Calculations on Sc at the Hf position in hafnon (HfSiO4) (N↑ − N↓ equivalent to 2 μB at q = +1 and 1 μB at q = 0) with HSE06 (remark: the same atoms are lower as another defect) yield a transition level above valence band (+1/0) of 0.13 eV and a transition level below conduction band (+1/0) of 7.11 eV.
Calculations on Ag on Al's site in GaAlSb2 (space group P-4m2) (an ordered alloy) with DD-RSH-CAM (remark: spin-orbit coupling matters here, and is left out; may be too deep; less sure for a partly filled d or f shell) yield a transition level above valence band (-1/-2) of 0.57 eV and a transition level below conduction band (-1/-2) of 0.59 eV.